DFT results

amorphous ZrO₂ MIM capacitor with Pt(111) electrodes, model's 45 Pt atoms bonded to twelve Pt in the electrode in a stack
functional: PBEsol on r2SCAN geometries
remark: atoms' shifts narrowly missed their lab check; one small model of the interface
mean initial-state Pt 4f binding energy shift relative to the electrode-interior average: -0.06 eV
lowest platinum 4f core-level binding-energy shift (initial state) from the average over the interior of the electrode: -0.16 eV
highest initial-state Pt 4f chemical shift referenced to the mean peak position inside the electrode: 0.07 eV